## LiSbTe2 (10-10) (space group P-3m1), slab thickness = 11.1 Å
r²SCAN results
IP: 5.10 eV